Calculated properties

We ran DFT-r2SCAN on ZnSc2(SeO3)4 in Pc, #7 and found that its field gradient Vzz (Zn) is 3.87 ×10²¹ V/m², its field gradient's asymmetry (Zn) is 0.30, its quadrupole coupling size (Zn) is 11.4 MHz and its highest NQR line (Zn) is 3.37 MHz. When AgTi3S6 in P-31c, #163 is calculated with DFT-r2SCAN, the reflectance (450 nm) is 26 %, the reflectance (550 nm) is 35 %, the reflectance (633 nm) is 32 % and the reflectance (650 nm) is 34 %. When FeSnF4 in P-1, #2 is calculated with r²SCAN+U, the log moment slope with log volume is 0.02 and the hydrostatic bulk modulus is 34.5 GPa. We ran r²SCAN+rVV10 shifted to the HSE06 gap on H2BOF3 in P21/c, #14 and found that its onset of direct absorption at 1 per μm is 10.81 eV, its calculated onset above band gap is 0.41 eV, its onset of direct absorption at 10 per μm is 11.46 eV, its direct absorption at 589 nm is 0.00 per μm and its efficiency of an ideal solar cell 0.5 μm thick by direct absorption is 0.0 %. We ran r²SCAN+U+rVV10 on NaMnBr3 in R-3 and found that its field gradient's asymmetry (Br) is 0.34, its quadrupole coupling size (Br) is 98.3 MHz and its highest NQR line (Br) is 50.1 MHz. We ran DFT-r2SCAN on Y4HfAs5 in I4/m and found that its shear modulus is 63.1 GPa, its Young's modulus is 154 GPa, its Poisson ratio is 0.22, its density is 6.44 g/cm³, its hydrostatic bulk modulus is 91.2 GPa and its universal anisotropy index is 0.55. When La3NiRh2In2Sn in Amm2, #38 is calculated with DFT-r2SCAN, the electrons per atom (filled shells, Rh 4d) is 8.4, the band centre from the Fermi level (filled shells, Rh 4d) is -2.14 eV, the electrons per atom (filled shells, In 5s) is 1.2, the band centre from the Fermi level (filled shells, In 5s) is -5.56 eV, the electrons per atom (filled shells, In 5p) is 2.1 and the band centre from the Fermi level (filled shells, In 5p) is -2.34 eV. We ran DFT-r2SCAN on Ta2FeCo9 in P4/mmm, #123 and found that its nearest neighbours (Co–Co) is 2.48 Å, its nearest neighbours (Fe–Co) is 2.48 Å and its nearest neighbours (Ta–Co) is 2.54 Å. When BaFePu2N4 in Cmcm, #63 is calculated with DFT-r2SCAN, the site moments (Fe) is -3.08 μB and the site moments (Pu) is 3.67 μB. When Na3Mg2TcO6 in C2/m, #12 is calculated with DFT-r2SCAN, the energy above hull is 1 meV/atom, the cohesive energy is 4.68 eV/atom and the density is 4.03 g/cm³. We ran GW (G0W0 from HSE06) on Si2BAs in I-42d, #122 and found that its calculated least direct gap is 0.90 eV, its quasiparticle weight at valence top is 0.80, its quasiparticle weight at conduction bottom is 0.81, its calculated band gap with spin-orbit coupling is 0.86 eV and its calculated least direct gap with spin-orbit coupling is 0.86 eV. We ran r²SCAN+U on SrZnFe(PO4)2 in P-1, #2 and found that its quadrupole coupling size (Zn) is 16.6 MHz, its highest NQR line (Zn) is 4.87 MHz, its field gradient Vzz (Fe) is 16.9 ×10²¹ V/m² and its field gradient's asymmetry (Fe) is 0.28. When ScSbO3 in R3m, #160 is calculated with DFT-r2SCAN, the bulk modulus is 88 GPa. When Mn2FeO5 in Cmcm, #63 is calculated with r²SCAN+U, the shear modulus is 68.2 GPa, the Young's modulus is 180 GPa, the Poisson ratio is 0.32, the density is 4.63 g/cm³, the hydrostatic bulk modulus is 166 GPa and the universal anisotropy index is 0.62. We ran DFT-r2SCAN on ZnTaNbO6 in P21212, #18 and found that its calculated least direct gap is 3.93 eV and its calculated band gap with spin-orbit coupling is 3.89 eV. We ran DFT-r2SCAN on Mn2Rh in Cmcm and found that its reflectance (450 nm) is 58 %, its reflectance (550 nm) is 58 %, its reflectance (633 nm) is 60 % and its reflectance (650 nm) is 60 %.